AsB₃P₂ (space group No. 156); HSE12; computed Eg (direct) 3.805 eV; direction-averaged hole mass mh (harmonic mean) 0.258 m₀
NiO₃Sc (space group No. 62), (001)-layered antiferromagnetic order; HSE06; computed Eg (direct) 1.810 eV; highest spin magnetic moment among all atomic sites 0.835 μ_B
CuRbS₂Zn (space group No. 67); DD-r2SCANH; computed Eg (direct) 3.844 eV
BiS₂ (space group No. 12), uniaxial [001] strain of +1.6%, laterally clamped; LDA; computed Eg (direct) 1.113 eV
Ag₃BiCd₂O₆ (space group No. 12); HSE06 (remark: doubtful); computed Eg (direct) 0.885 eV
phenanthrene (C₁₄H₁₀), under 3 GPa pressure; N12-SX; computed Eg (direct) 3.356 eV
HgMg₂Te₃ (space group No. 44); r²SCAN; computed Eg (direct) 1.653 eV
SrPdO3 (space group P63/mmc); BEEF-vdW; computed Eg (direct) 1.592 eV
HfPt₂S₆ (space group No. 12); HSE06; computed Eg (direct) 2.166 eV
Ba3In2O5Se (space group P4/mmm); HSE06; computed Eg (direct) 1.569 eV
ordered Zn₀.₅Hg₀.₅S (space group No. 11); rVV10; computed Eg (direct) 0.678 eV
H₈NC₃Cl (space group No. 14); HSE06; computed Eg (direct) 7.129 eV; direction-averaged hole mass mh (harmonic mean) 3.308 m₀